With GGA-PBE, we obtain for MnCoPdPt [Pmm2, orthorhombic] (remark: not the ground state) a net spin moment of 1.6 μB per atom. Calculations on Cs3CoBr5 [I4/mcm, tetragonal] (+2% biaxial strain parallel to (001)) with GGA-PBE yield a net spin moment of 0.3 μB per atom. Calculations on Ca2InVO5 [Ima2, orthorhombic] with PBE+U yield a net spin moment of 0.2 μB per atom. Calculations on K2MgCrF6 [I4/mmm, tetragonal] (external pressure of 5 GPa) with GGA-PBEsol yield a net spin moment of 0.4 μB per atom. Calculations on Mn2AlC2 [Cmmm, orthorhombic] (lattice parameters set to Mn2AlB2 values) with r²SCAN yield a net spin moment of 0.7 μB per atom. Calculations on CoNi3Cu8 [Pm-3m, cubic] with GGA-PBEsol yield a net spin moment of 0.1 μB per atom. With GGA-PBEsol, we obtain for Co [Fm-3m] (spins alternating (001) planes) a net spin moment of 0.0 μB per atom. As measured, Co (close-packed cubic, Fm-3m) has a saturation moment per atom of 1.7 μB. Calculations on MnFeNi [Cm] (+0.75% uniaxial strain along [010]) with GGA-PBE yield a net spin moment of 0.0 μB per atom.